HSE06 hybrid DFT predicts that a V$_{Ni}^{0}$ center (site 2 of 2) in Ni$_{4}$Zn$_{3}$Ga in Pmma (32-atom cell) has a mean density of states in a window of roughly ±0.4 eV centred on E$_{F}$ of 0.292 states/eV per atom.

DFT (PBEsol) gives a neutral In vacancy (site 4 of 4) in In9Sn2Bi in P4/mmm (24-atom cell) a mean density of states in a window of roughly ±0.4 eV centred on E$_{F}$ of 0.516 states/eV per atom.

rVV10 predicts that TiAl$_{2}$ in I4$_{1}$/amd has a mean density of states in a window of roughly ±0.4 eV centred on E$_{F}$ of 0.466 states/eV per atom.

HSE06 hybrid DFT gives TiTaCo2Al4 in P4mm a mean density of states in a window of roughly ±0.4 eV centred on E$_{F}$ of 0.410 states/eV per atom.

BEEF-vdW gives MgZrPtAg in F-43m a mean density of states in a window of roughly ±0.4 eV centred on E$_{F}$ of 0.663 states/eV per atom.

DFT (PBEsol) gives Y$_{2}$Nb$_{3}$C$_{4}$ in C2/m a mean density of states in a window of roughly ±0.4 eV centred on E$_{F}$ of 0.343 states/eV per atom.

HSEsol gives Ta$_{3}$MoN$_{2}$ in P3m1 a mean density of states in a window of roughly ±0.4 eV centred on E$_{F}$ of 0.400 states/eV per atom.

DFT (PBEsol) gives a neutral Te-on-Ag antisite in AgCuSnTe3 in P21/m (24-atom cell) a mean density of states in a window of roughly ±0.4 eV centred on E$_{F}$ of 0.454 states/eV per atom.

optB88-vdW predicts that Cd substituting for Pd in Pd3In in Pm-3m (1 in 24) has a mean density of states in a window of roughly ±0.4 eV centred on E$_{F}$ of 0.643 states/eV per atom.

DFT (PBEsol) gives a V$_{Tc}^{0}$ center in Cs$_{2}$TcBr$_{4}$I$_{2}$ in I4/mmm (36-atom cell) (remark: doubtful: a missing or small moment may come from starting with too little spin, or none) a mean density of states in a window of roughly ±0.4 eV centred on E$_{F}$ of 0.765 states/eV per atom.

TPSS predicts that TiVGe in I4/mmm has a mean density of states in a window of roughly ±0.4 eV centred on E$_{F}$ of 0.642 states/eV per atom.

PBEsol+U gives a V$_{Eu}^{0}$ center in EuAu$_{2}$Ge$_{2}$ in I4/mmm (25-atom cell) a mean density of states in a window of roughly ±0.4 eV centred on E$_{F}$ of 0.397 states/eV per atom, a spin polarisation near the Fermi level of 0.89 %, a net μ$_{spin}$ per cell of 28.3 Bohr magnetons and a maximum site-projected spin moment of 6.722 Bohr magnetons.

DFT (PBEsol) gives Cu substituting for Mn in Mn2Ga5 in P4/mbm (1 in 12) a mean density of states in a window of roughly ±0.4 eV centred on E$_{F}$ of 0.458 states/eV per atom, a spin polarisation near the Fermi level of -16.68 %, a net μ$_{spin}$ per cell of 20.97 Bohr magnetons and a maximum site-projected spin moment of 2.180 Bohr magnetons.

r²SCAN+rVV10 predicts that a Pd$_{Cu}$ center (site 2 of 2) in Cu$_{3}$Al in I4/mmm (16.7% Pd) has a mean density of states in a window of roughly ±0.4 eV centred on E$_{F}$ of 0.302 states/eV per atom.

r²SCAN+D3(BJ) predicts that silicon carbide in C2 has a mean density of states in a window of roughly ±0.4 eV centred on E$_{F}$ of 0.194 states/eV per atom.

r²SCAN+D3(BJ) gives P substituting for O in CaCuO2 in P4/mmm (1 in 16) a mean density of states in a window of roughly ±0.4 eV centred on E$_{F}$ of 0.280 states/eV per atom.

DFT (PBEsol) predicts that a neutral Ir vacancy in Ca2Ir3O8 in R-3m (26-atom cell) has a mean density of states in a window of roughly ±0.4 eV centred on E$_{F}$ of 0.657 states/eV per atom.

HSEsol gives a Ga$_{Al}$ center in Cu$_{7}$Al in Fm-3m (1 in 4) a mean density of states in a window of roughly ±0.4 eV centred on E$_{F}$ of 0.211 states/eV per atom.

r2SCAN meta-GGA predicts that Ca2ZnGa6 in C2/m has a mean density of states in a window of roughly ±0.4 eV centred on E$_{F}$ of 0.305 states/eV per atom.

r2SCAN meta-GGA gives Mg$_{3}$Y$_{3}$CuZnGa in P3 a mean density of states in a window of roughly ±0.4 eV centred on E$_{F}$ of 0.694 states/eV per atom.

HSE06 hybrid DFT gives an In$_{Pd}$ center in TiPdNi$_{4}$ in F-43m (1 in 4) a mean density of states in a window of roughly ±0.4 eV centred on E$_{F}$ of 0.485 states/eV per atom.

vdW-DF2 gives Sn$_{4}$As$_{3}$S in Cmmm (remark: doubtful: the cell's symmetry or starting geometry may have kept it from a lower structure) a mean density of states in a window of roughly ±0.4 eV centred on E$_{F}$ of 0.427 states/eV per atom.

r²SCAN+SOC gives an Al$_{B}$ center in V$_{5}$BGe$_{3}$ in P6$_{3}$/mcm (1 in 4) a mean density of states in a window of roughly ±0.4 eV centred on E$_{F}$ of 0.691 states/eV per atom.

HSE06 hybrid DFT predicts that Ta$_{2}$Nb$_{3}$Te$_{4}$ in Cm has a mean density of states in a window of roughly ±0.4 eV centred on E$_{F}$ of 0.438 states/eV per atom.